Crystal	Symmetry	System	Theory	Density of states within about 0.4 eV of the Fermi energy [states/eV per atom]
Ga2B4N5As	P3m1	-	r2SCAN+rVV10	0.119
TaW2Mo5	P42/mmc	-	DFT-LDA	0.506
Sc2Al3SiGe	P-1	P-1 order with 100% unlike pairs	DFT-LDA	0.311
Ti5Al11	P4mm	+3.6% uniaxial strain along [110], other dimensions held	HSEsol	0.324